Simulation summary

| formula | symmetry | theory | result |
|---|---|---|---|
| rhombohedral Ti₂NbCN₂ | R3̄m | r²SCAN | formation energy -1.5 eV/atom |
| monoclinic Cs₂RbHf₃Ge₃SbO₁₆ | Cc | r2SCANh | net spin moment 0.0 μB per atom |
| monoclinic BiSbOSe₂ | C2/m | HSE06+D3 | ε(0) 35 |
| tetragonal LiAl₂AsS₂ | I4̄m2 | r²SCAN | formation energy -1.1 eV/atom |